Calculated properties

| compound | space group | system | theory | remark | M$_{tot}$ per cell [μ_B] | largest local magnetic moment (spin contribution) [μ_B] |
|---|---|---|---|---|---|---|
| FrLiPo | P4/nmm | neutral interstitial hydrogen (H$_{i}$), simulation box of 24 atoms | r2SCAN+D4 | - | 0.924 | 0.386 |
| TiTa3O6 | R-3 | P substituting for O (4-fold site), 1 in 24 | r²SCAN | doubtful: the moment doesn't fit the electron count, so bands are partly filled on this k-mesh | 0.778 | 0.058 |
| NaGaGeO$_4$ | I-4 | tin at the gallium position (Sn$_{Ga}$), 1 in every 5 substituted | PBEsol+D3(BJ) | doubtful: the moment doesn't fit the electron count, so bands are partly filled on this k-mesh | 0.878 | 0.237 |
| Zn$_7$S$_4$Te$_3$ | R3m | neutral zinc vacancy (V$_{Zn}$) (site 3 of 7), simulation box of 42 atoms | optPBE-vdW | doubtful: the moment doesn't fit the electron count, so bands are partly filled on this k-mesh | 0.505 | 0.085 |